MgCd₂ZnO₄ (space group #8), -1.5% axial strain in the [100] direction by MACE-MPA-0 (machine-learned potential) -> mean atomic volume 14 Å^3/atom